DFT results

formula, case, functional, remark, result
amorphous In-Ga-Zn oxide (In:Ga:Zn = 3:1:1), O atom (of those within 4 Å) whose 1s level changes most at an O vacancy holding one H (charge -1; with two electrons trapped on metals), HSE06 ΔSCF on r²SCAN geometries, not checked against measurements; a learned potential made the glass; most sites may ionize in a larger cell; some sites aren't minima in HSE06; some sites include a lasting rearrangement of the glass; most sites are probably less stable than at charge +1, 1-standard-deviation spread of the O 1s XPS chemical shift over 30 sites 0.52 eV
Ga2O3 in the amorphous state, hydroxyl's O at an O vacancy holding two H (charge +2), r²SCAN ΔSCF, a learned potential made the glass, 1-standard-deviation spread of the O 1s XPS chemical shift over 8 sites 0.44 eV
"In-Ga-Zn oxide (amorphous, 2:1:3 metal atomic ratio)", O atom (of those within 4 Å) whose 1s level changes most at interstitial H (charge -1), LAK ΔSCF on r²SCAN geometries, not checked against measurements; a learned potential made the glass; some sites aren't minima in HSE06; some sites include a lasting rearrangement of the glass; most sites probably have a lower form, 1-standard-deviation spread of the O 1s XPS chemical shift over 28 sites 0.41 eV
amorphous indium-zinc oxide (5:1 In:Zn), hydroxyl's O at interstitial H (charge +1), LAK ΔSCF on r²SCAN geometries, a learned potential made the glass; some sites include a lasting rearrangement of the glass, 1-standard-deviation spread of the O 1s XPS chemical shift over 28 sites 0.33 eV